Task: estimate the LDA result for LaAuAl3Ga3 (P4mm, No. 99) (remark: doubtful: it includes the strain energy of another functional's geometry).
Answer: alloy formation enthalpy from the P4/mmm parent compounds LaAuGa6 and LaAuAl6 -34.21 meV atom⁻¹

Q: What does HSE06 give for a slab model of the (100) surface of YAuCuSi2 (roughly 10 Å in thickness, outermost Au sites occupied by Cd)?
A: The theoretical bandgap energy is 0.00 eV.

As measured, MgF2 (P42/mnm) has a cohesive energy of 1471 kJ/mol (atomization energy of the solid, per formula unit).
Q: What does AFQMC give for rutile magnesium fluoride?
A: The atomization energy per atom is 4.995 eV/atom.

Q: What does HSE06 give for the tetragonal molybdenum dioxide (101) surface (thickness t = 10.4 Å) (remark: doubtful: it includes the strain energy of another functional's geometry)?
A: The surface energy per unit area is 1.36 J m-2.

Q: What does r²SCAN give for the Co3AuSn2 (10-10) surface (P-3m1, No. 164) (thickness t = 7.5 Å)?
A: The surface energy per unit area is 0.76 J m-2.

Q: What does vdW-DF3-opt1 give for the (100) surface of Cu8Ge (I4/mmm) (3.8 Å film) (remark: doubtful)?
A: The average DOS within approximately ±0.2 eV of the Fermi level is 0.391 states/eV per atom.

Q: What does HSE06 give for Ba2CuTeO6 (C2/m, No. 12)?
A: The theoretical occupied-unoccupied gap is 2.845 eV and the maximum local spin moment is 0.753 μ_B.

Q: What does r²SCAN give for SnGeTe3 (Ima2, No. 46)?
A: The average DOS within approximately ±0.2 eV of the Fermi level is 0.358 states/eV per atom.

Q: What does r²SCAN give for Pb4HgSe5 (C2/m, No. 12)?
A: The directional harmonic mean hole mass ⟨1/m_h*⟩⁻¹ is 0.238 m_0.

Task: estimate the PBEsol result for the Nb2WMo4 (100) surface (Fmm2, No. 42) (thickness t = 4.7 Å).
Answer: vacuum work function 4.01 eV

Task: estimate the MACE-MPA-0 (machine-learned potential) result for TiNb (Pm-3m, No. 221).
Answer: average volume per atom 17.6 Å^3/atom

Task: estimate the PET-OMat-S (machine-learned potential) result for Co2NiPtB4 (Cm).
Answer: average volume per atom 8.7 Å^3/atom

Task: estimate the PET-MAD-S 1.6 (machine-learned potential) result for InAlSe2 (P-1, No. 2).
Answer: average volume per atom 28.0 Å^3/atom

Q: What does r²SCAN give for the SrAuP (100) surface (Immm, No. 71) (thickness t = 6.4 Å)?
A: The surface energy per unit area is 0.94 J m-2.

Q: What does HSEsol give for the Hf2Zr3Rh3 (100) surface (Immm, No. 71) (thickness t = 6.8 Å)?
A: The average DOS within approximately ±0.2 eV of the Fermi level is 0.724 states/eV per atom.

Q: What does GAM give for a zinc atom occupying an aluminum lattice site (next to 2 Al, 3 Mg and 6 Zr) in MgZrAl (P-62m, No. 189) (1/9 substitution)?
A: The average DOS within approximately ±0.4 eV of the Fermi level is 0.550 states/eV per atom.